Computed values

Task: estimate the r2SCAN+rVV10 result for polar orthorhombic (Pca21) Hf0.5Zr0.5O2 with Gd on 6.25% of the cation sites and compensating vacancies on 1.56% of the O sites ((111) film at +3% biaxial strain, one quasi-random Hf15Zr15Gd2O63 cell, single domain, axis 1 the long one and 3 along the polarization as counted from fluorite).
Answer: clamped-ion e33 0.53 C/m2, internal-strain term of e33 -2.65 C/m2 and frozen-ion elastic constant C33 409 GPa